With WC, we obtain for a (001)-oriented surface of monoclinic PtCu$_{2}$ (P2$_{1}$/m, monoclinic) (thickness t = 12.8 Å) a density of states N(E) averaged over approximately E$_{F}$ ± 0.2 eV of 0.461 states/eV per atom.